Simulation summary

compound, space group, case, functional, remark, result
yttrium nickel bismuth antimonide (Y2Ni2BiSb), No. 160, +3% equibiaxial strain in (0001), DFT-PBEsol, -, E_strained − E_unstrained 19.32 meV atom⁻¹; avg. in-plane stress (+ = tension) 4.755 GPa
ZrTiGe2Si2, F222, -1.5% biaxial strain in the (001) plane, PET-OMat-S (machine-learned potential), -, E_strained − E_unstrained 5.668 meV atom⁻¹; avg. in-plane stress (+ = tension) -3.765 GPa
Zn2As2O7, No. 12, -2.4% equibiaxial strain in (010), MACE-MPA-0 (machine-learned potential), -, E_strained − E_unstrained 6.611 meV atom⁻¹; avg. in-plane stress (+ = tension) -3.468 GPa
CoTiO2Br2, -, "sheet, -2% uniaxial strain in its plane, at right angles to a shortest lattice vector", SevenNet-l3i5 (machine-learned potential), -, "E_strained − E_unstrained 3.293 meV atom⁻¹; σ_2D (uniaxial, tensile positive) -2.421 N/m"
barium strontium tantalum oxide (Ba3SrTa2O9), No. 164, +2% biaxial (11-20) strain at constant perpendicular cell length, AM05, -, E_strained − E_unstrained 8.164 meV atom⁻¹; avg. in-plane stress (+ = tension) 3.884 GPa
ordered Sn0.2Si0.8C, No. 119, -1.5% equibiaxial strain in (100), DFT-PBEsol, -, E_strained − E_unstrained 8.239 meV atom⁻¹; avg. in-plane stress (+ = tension) -7.780 GPa
barium zinc oxide (BaZnO2), No. 152, +1.5% equibiaxial strain in (0001), DFT-PBE, -, E_strained − E_unstrained 2.984 meV atom⁻¹; avg. in-plane stress (+ = tension) 1.907 GPa
rutile-type ZrO2, P42/mnm, "+3.6% biaxial strain in the (001) plane, other dimensions held", PET-MAD-S 1.6 (machine-learned potential), -, E_strained − E_unstrained 39.82 meV atom⁻¹; avg. in-plane stress (+ = tension) 12.62 GPa
Si5C3Ge2, No. 160, +1.12% shear deformation between [0001] and [1-100], PET-OMAD-S (machine-learned potential), -, E_strained − E_unstrained 0.307 meV atom⁻¹; stress in shear 0.667 GPa
ordered Hf0.5Ti0.5O2, No. 47, +2% equibiaxial strain in (001), DFT-PBEsol, -, E_strained − E_unstrained 15.46 meV atom⁻¹; avg. in-plane stress (+ = tension) 10.66 GPa
InAlSb2, P-4m2, "+1% uniaxial strain along [100], other dimensions held", DFT-PBE, -, E_strained − E_unstrained 0.556 meV atom⁻¹; uniaxial stress σ (positive in tension) 0.786 GPa
intermetallic NiMoAl10, No. 149, -1.5% biaxial (0001) strain at constant perpendicular cell length, EAM (force field), -, E_strained − E_unstrained 4.660 meV atom⁻¹; avg. in-plane stress (+ = tension) -3.233 GPa
alpha-Ti, No. 194, -2.4% equibiaxial strain in (10-10), GFN1-xTB (tight binding), -, E_strained − E_unstrained 15.07 meV atom⁻¹; avg. in-plane stress (+ = tension) -6.118 GPa
ordered Zn0.5Cd0.5Te, No. 115, +1.2% equibiaxial strain in (001), PBEsol+D3(BJ)+U, -, E_strained − E_unstrained 1.352 meV atom⁻¹; avg. in-plane stress (+ = tension) 0.599 GPa
titanium nickel silicide (TiNiSi2), No. 123, -3% equibiaxial strain in (001), PET-OMat-S (machine-learned potential), -, E_strained − E_unstrained 17.94 meV atom⁻¹; avg. in-plane stress (+ = tension) -7.843 GPa
Na3BrI2, No. 164, +3% equibiaxial strain in (0001), DFT-PBE, -, E_strained − E_unstrained 4.192 meV atom⁻¹; avg. in-plane stress (+ = tension) 0.795 GPa
ordered CdW0.5Mo0.5O4, No. 3, +2.4% uniaxial strain parallel to [001], PBE+rVV10L, -, E_strained − E_unstrained 3.244 meV atom⁻¹; uniaxial stress σ (positive in tension) 3.454 GPa
barium iron nickel oxide (Ba4FeNiO8), No. 7, +0.75% equibiaxial strain in (001), CHGNet 0.3.0 (machine-learned potential), -, E_strained − E_unstrained 0.429 meV atom⁻¹; avg. in-plane stress (+ = tension) 0.507 GPa
Cd4Hg2SeS5, No. 156, +1.5% equibiaxial strain in (11-20), DFT-PBEsol, -, E_strained − E_unstrained 3.089 meV atom⁻¹; avg. in-plane stress (+ = tension) 1.300 GPa
W3GeSi5, No. 8, -3% equibiaxial strain in (010), PET-OMat-S (machine-learned potential), -, E_strained − E_unstrained 44.34 meV atom⁻¹; avg. in-plane stress (+ = tension) -18.45 GPa
hafnium tin oxide (HfSnO4), No. 14, +3% uniaxial strain parallel to [001], SevenNet-l3i5 (machine-learned potential), -, E_strained − E_unstrained 5.629 meV atom⁻¹; uniaxial stress σ (positive in tension) 4.809 GPa
HfZrCl8, P2, +0.75% biaxial strain in the (001) plane, PET-OMAD-S+D3(BJ) (machine-learned potential), -, E_strained − E_unstrained 0.351 meV atom⁻¹; avg. in-plane stress (+ = tension) 0.279 GPa
Hf4ZrNbN6, P3m1, -1.5% biaxial strain in the (0001) plane, DFT-PBE, doubtful, E_strained − E_unstrained 7.647 meV atom⁻¹
cubic SrTiO3, Pm-3m, -2.4% uniaxial strain along [111], rigid-ion Morse (force field), -, E_strained − E_unstrained 6.754 meV atom⁻¹; uniaxial stress σ (positive in tension) -7.495 GPa